Simulation summary

H diffusion along the Σ5(310)[001] symmetric tilt GB in bcc Mo
functional: RPBE
remark: the same calculation in r2SCAN missed its lab check
activation energy for migration of interstitial H along [001]: 0.39 eV
activation energy for migration of interstitial H along [1-30]: 0.42 eV

H diffusion along the coincidence interface of Cu(111) with O-terminated α-quartz SiO2(0001), 4:1 supercell match, relative rotation 0°, with the strain (2.8% and 2.8%) applied to SiO2
functional: RPBE
remark: the same calculation in r2SCAN missed its lab check; an idealized interface
activation energy for migration of interstitial H along [-101]: 1.13 eV
activation energy for migration of interstitial H along [1-21]: 1.15 eV